Computed values

* RhAg₇ [Fm3̄m], neutral vacancy on the silver sublattice (next to 12 Ag), 32-atom supercell, Ag-rich conditions: DFT-PBEsol defect formation energy 0.93 eV
* (010) SrMg₃SnN₄ surface [Cm], film 3.4 angstroms in thickness: optPBE-vdW valence band maximum below the vacuum level 3.76 eV
* YHfP₂, (112̄0) slab, around 8 Å in thickness, indices relative to the ordered structure's axes, outermost Y exchanged for Lu: TASK calculated Eg 0.00 eV
* (110) TiPt₂Zn₂ surface [C2/m], film 9.8 angstroms in thickness: vdW-DF-C09 workfunction 4.55 eV
* 2H-silver aluminate, aluminum-site cobalt, 1 out of 8: DFT-PBEsol substitution energy 4.84 eV
* YCu4Zn2 [I4/mmm], (100) surface, 15.9 Å film: DFT (r2SCAN) density of states within about 0.2 eV of the Fermi energy 0.391 states/eV per atom
* Ca3Pd4Sn2 [C2/m], (010) surface, 9.0 Å film: SevenNet-l3i5 (machine-learned potential) surface formation energy 0.70 J m-2
* cubic CaZrF6 [Fm-3m], (001) surface, 12.8 Å film: hybrid DFT (HSE06) EA 2.13 eV
* (110) TiIrZn₂ surface [F4̄3m], film 10.8 angstroms in thickness: r2SCAN+SOC (remark: doubtful: the cell's symmetry or starting geometry may have kept it from a lower structure) density of states within about 0.2 eV of the Fermi energy 0.667 states/eV per atom
* vanadium monosulfide [P6̄m2], vanadium-site titanium, 1 out of 18: DFT-PBEsol density of states within about 0.4 eV of the Fermi energy 0.684 states/eV per atom
* Co₂Al₅ [P6₃/mmc], cobalt-site tungsten (12-fold site), 1 out of 8: DFT-PBEsol density of states within about 0.4 eV of the Fermi energy 0.390 states/eV per atom
* Pd₂Ni₂GeTi [P4mm]: hybrid DFT (HSE06) calculated Eg 0.00 eV